Simulation summary

Within LDA, neutral Se on the Sb site (SeSb) (site 2 of 2) in orthorhombic Sc5Sb4Se in Immm, No. 71 (supercell size: 30 atoms, reference: pure elements) (remark: doubtful: it includes the strain energy of another functional's geometry) is found to have a formation energy of -1.08 eV.
Neutral Mo on the Ag site (MoAg) in tetragonal Mo7Ag in P4/mmm, No. 123 (supercell size: 32 atoms, chemical potential limit: Mo-rich) was studied in PET-OMat-S (machine-learned potential), where its formation energy equals -0.04 eV.
Within HSE06, the neutral O interstitial (O_i) in monoclinic CoNi2Cu5 in Pm, No. 6 (supercell size: 32 atoms, reference: pure elements) (remark: doubtful: it includes the strain energy of another functional's geometry) is found to have a formation energy of 0.87 eV.
A neutral P monovacancy (VP) (next to 1 Al and 3 Ga) in monoclinic Ga4AlP3Sb2 in Cm, No. 8 (supercell size: 30 atoms, reference: pure elements) was studied in PBEsol, where its formation energy equals 3.12 eV.
Within SCAN+rVV10, a neutral O vacancy in Ti6NO2 in P-31m (27-atom cell, from the pure elements) (remark: doubtful: it includes the strain energy of another functional's geometry) is found to have a formation energy of 5.95 eV.
Within HSE06, a neutral Al monovacancy (VAl) (site 1 of 3) in orthorhombic InAl3As4 in I212121, No. 24 (supercell size: 32 atoms, reference: pure elements) (remark: doubtful: it includes the strain energy of another functional's geometry) is found to have a formation energy of 4.87 eV.
Within r2SCAN, a neutral Hg monovacancy (VHg) in tetragonal AgHg2InS4 in I-42m, No. 121 (supercell size: 32 atoms, reference: pure elements) is found to have a formation energy of 2.46 eV.
A neutral As monovacancy (VAs) in hexagonal Ga3P2As in P63mc, No. 186 (supercell size: 36 atoms, reference: pure elements) was studied in MS2 (remark: doubtful: it includes the strain energy of another functional's geometry), where its formation energy equals 3.19 eV.